Calculated properties

r2SCAN+rVV10 predicts that a surface O atom (bonded to H and Si, and to Ga of the adsorbate; donating an H bond to O; level with the adsorbate-free surface's top heavy atom) beside intact adsorbed GaEt3 on (101)-oriented α-cristobalite SiO$_2$ with a single-silanol surface concentration of 4.9 × 10¹⁴ cm⁻² (coverage 0.61 per nm²) has a bond length O-H of 0.97 Å, a bond length O-Si of 1.64 Å, a bond length O-Ga (to the adsorbate) of 2.21 Å and a hydrogen-bond length from H to its acceptor (donated to O) of 2.19 Å.